Simulation summary

ordered Sn0.2Si0.8C in P3m1, no. 156; GFN1-xTB (tight binding); mean atomic volume 12 Å^3/atom
Mo2Al in P63/mmc; r²SCAN; mean atomic volume 15 Å^3/atom
RhPd in I41/amd; r²SCAN; density 12.18 g/cc; mean nearest-neighbour distance 2.721 Å; lattice parameter a 3.849 Å; unit cell dimension c 7.709 Å; mean Pd-site bond distance (CN = 12) 2.723 Å
ZnIn4P4Se in R3m, no. 160; GGA-PBEsol; compression modulus 65 GPa
Ta2ZnAl in Amm2, no. 38, +3% (001) biaxial strain; LDA (VWN); DOS within ~0.2 eV of E_F 0.502 states/eV per atom; mean Fermi velocity ⟨v_F⟩ 3.687 10⁵ m/s
CdSnS2 in P4/mmm, no. 123; HSE (remark: doubtful: it includes the strain energy of another functional's geometry); formation energy per atom -0.5 eV/atom
Cu4ZnAl in C2/m, no. 12, under biaxial strain of +1.5% in the (100) plane, other dimensions fixed; HSE; computed band-gap energy 0.0 eV
Ti2CSi in P63/mmc, +0.5% biaxial strain in the (0001) plane; HSE; computed band-gap energy 0.0 eV